Simulation summary

We ran r²SCAN with HSE06 band edges on a sulfur antisite on the boron site in Hg$_{2}$AgBS$_{4}$ in Pmn2$_{1}$, #31 (remark: further charges may be stable) and found that its number of unpaired electrons per defect of charge +3 is 0.00, its number of unpaired electrons per defect of charge +1 is 0.00, its number of unpaired electrons per defect of charge 0 is 1 and its number of unpaired electrons per defect of charge -1 is 0.00.
We ran r²SCAN+rVV10 with HSE06 band edges on Te vacancy in Mg3Te2Se in Cc (site 4a at 0.39 0.25 0.64) (remark: further charges may be stable) and found that its number of unpaired electrons per defect of charge +2 is 0.00, its number of unpaired electrons per defect of charge 0 is 0.00 and its number of unpaired electrons per defect of charge -1 is 1.
We ran r²SCAN with HSE06 band edges on a vacant gallium site in silver gallium germanium sulfide in I$\bar{4}$, #82 (remark: further charges may be stable) and found that its number of unpaired electrons per defect of charge +1 is 0.00, its number of unpaired electrons per defect of charge -1 is 0.00, its number of unpaired electrons per defect of charge -2 is 1 and its number of unpaired electrons per defect of charge -3 is 0.00.
We ran r²SCAN with HSE06 band edges on a vacant silver site in Ag$_{6}$SiO$_{8}$Se in I4$_{1}$/amd, #141 (atomic position 8e: 0, 0.25, 0.11) and found that its number of unpaired electrons per defect of charge 0 is 1 and its number of unpaired electrons per defect of charge -1 is 0.00.
We ran r²SCAN with HSE06 band edges on a calcium substitutional on sodium in AgNa$_{4}$F$_{5}$ in Immm, #71 (Wyckoff site 4i, x = 0, y = 0, z = 0.2) (remark: further charges may be stable) and found that its number of unpaired electrons per defect of charge +1 is 0.00 and its number of unpaired electrons per defect of charge 0 is 1.
When interstitial H in BS2 in P21/c is calculated with r²SCAN+rVV10 with HSE06 band edges, the number of unpaired electrons per defect of charge +1 is 0.00, the number of unpaired electrons per defect of charge 0 is 1 and the number of unpaired electrons per defect of charge -1 is 0.00.
When a tin substitutional on indium in InAgGeTe$_{4}$ in I$\bar{4}$, #82 is calculated with r²SCAN+rVV10 with HSE06 band edges, the number of unpaired electrons per defect of charge +1 is 0.00, the number of unpaired electrons per defect of charge 0 is 1 and the number of unpaired electrons per defect of charge -1 is 0.00.
When a fluorine substitutional on oxygen in lead zirconate titanate 50/50 in P4mm, #99 (1b position, fractional coordinates 0.5, 0.5, 0.85) is calculated with r²SCAN with HSE06 band edges (remark: further charges may be stable), the number of unpaired electrons per defect of charge +1 is 0.00 and the number of unpaired electrons per defect of charge 0 is 1.
When a zinc antisite on the nitrogen site in ZnCa$_{2}$N$_{2}$ in I4/mmm, #139 is calculated with r²SCAN with HSE06 band edges (remark: further charges may be stable), the number of unpaired electrons per defect of charge +3 is 0.00, the number of unpaired electrons per defect of charge +1 is 0.00 and the number of unpaired electrons per defect of charge 0 is 1.
When a tellurium self-interstitial in Ca$_{3}$SrTe$_{4}$ in Cmmm, #65 is calculated with r²SCAN+rVV10 with HSE06 band edges, the number of unpaired electrons per defect of charge +1 is 1 and the number of unpaired electrons per defect of charge 0 is 0.00.
When a germanium antisite on the lithium site in lithium calcium germanate in I$\bar{4}$2m, #121 is calculated with r²SCAN with HSE06 band edges, the number of unpaired electrons per defect of charge +3 is 0.00, the number of unpaired electrons per defect of charge +2 is 1, the number of unpaired electrons per defect of charge +1 is 0.00, the number of unpaired electrons per defect of charge 0 is 1, the number of unpaired electrons per defect of charge -1 is 0.00 and the number of unpaired electrons per defect of charge -2 is 1.
We ran r²SCAN with HSE06 band edges on a vacant sulfur site in GaAgSiS$_{4}$ in I$\bar{4}$, #82 and found that its number of unpaired electrons per defect of charge +2 is 0.00, its number of unpaired electrons per defect of charge 0 is 0.00, its number of unpaired electrons per defect of charge -1 is 1 and its number of unpaired electrons per defect of charge -2 is 0.00.
When Sr vacancy in Sr2CaBN3 in P4/mmm is calculated with r²SCAN with HSE06 band edges (remark: further charges may be stable), the number of unpaired electrons per defect of charge -1 is 1 and the number of unpaired electrons per defect of charge -2 is 0.00.
We ran r²SCAN with HSE06 band edges on Te vacancy in Ba2CaTeO6 in Fm-3m (remark: further charges may be stable) and found that its number of unpaired electrons per defect of charge -5 is 1 and its number of unpaired electrons per defect of charge -6 is 0.00.
When a vacant tungsten site in WYB$_{4}$ in Pbam, #55 is calculated with r²SCAN with HSE06 band edges (remark: further charges may be stable), the number of unpaired electrons per defect of charge -1 is 1 and the number of unpaired electrons per defect of charge -2 is 0.00.
We ran r²SCAN with HSE06 band edges on a vacant cadmium site in Zn$_{2}$CdS$_{3}$ in Cc, #9 and found that its number of unpaired electrons per defect of charge +2 is 0.00, its number of unpaired electrons per defect of charge 0 is 0.00, its number of unpaired electrons per defect of charge -1 is 1 and its number of unpaired electrons per defect of charge -2 is 0.00.
We ran r²SCAN with HSE06 band edges on a chromium substitutional on scandium in InSc$_{3}$S$_{6}$ in R3, #146 (site 3a: 0 0 0.2) and found that its number of unpaired electrons per defect of charge +2 is 1, its number of unpaired electrons per defect of charge +1 is 2, its number of unpaired electrons per defect of charge 0 is 3 and its number of unpaired electrons per defect of charge -1 is 4.
We ran r²SCAN with HSE06 band edges on O vacancy in NaPr(SeO4)2 in P-1 (site 2i at 0.44 0.41 0.18) (remark: further charges may be stable) and found that its number of unpaired electrons per defect of charge +2 is 0.00, its number of unpaired electrons per defect of charge +1 is 1 and its number of unpaired electrons per defect of charge 0 is 0.00.
When a lithium substitutional on cadmium in Cd$_{3}$HgCl$_{8}$ in R$\bar{3}$m, #166 is calculated with r²SCAN+rVV10 with HSE06 band edges (remark: further charges may be stable), the number of unpaired electrons per defect of charge 0 is 1 and the number of unpaired electrons per defect of charge -1 is 0.00.
We ran r²SCAN with HSE06 band edges on a vacant germanium site in Sr$_{3}$GeO$_{5}$ in P4/ncc, #130 and found that its number of unpaired electrons per defect of charge -4 is 0.00.
We ran r²SCAN with HSE06 band edges on a fluorine substitutional on oxygen in TiSr$_{6}$O$_{8}$ in Fm$\bar{3}$m, #225 (atomic position 24e: 0.2, 0, 0) (remark: further charges may be stable; Its formation energy is below zero at every Fermi level, so either the crystal takes up this defect in bulk, or a competing phase that would limit it isn't listed) and found that its number of unpaired electrons per defect of charge +1 is 0.00 and its number of unpaired electrons per defect of charge 0 is 1.
When titanium at an interstitial site in wurtzite gallium mononitride in P6$_{3}$mc, #186 is calculated with r²SCAN with HSE06 band edges (remark: further charges may be stable), the number of unpaired electrons per defect of charge +4 is 0.00, the number of unpaired electrons per defect of charge +3 is 1 and the number of unpaired electrons per defect of charge +2 is 2.
When a vacant germanium site in PtGeSe in Pca2$_{1}$, #29 is calculated with r²SCAN with HSE06 band edges, the number of unpaired electrons per defect of charge +2 is 0.00, the number of unpaired electrons per defect of charge +1 is 1 and the number of unpaired electrons per defect of charge 0 is 0.00.
We ran r²SCAN with HSE06 band edges on interstitial N in BN in F-43m and found that its number of unpaired electrons per defect of charge +1 is 0.00, its number of unpaired electrons per defect of charge 0 is 1 and its number of unpaired electrons per defect of charge -1 is 0.00.